DFT results

| Formula | Symmetry | Theory | Resistivity at 300 K [μΩ cm] |
|---|---|---|---|
| Ta₂W₄Mo intermetallic | R-3m, No. 166 | PBEsol | 4.6 |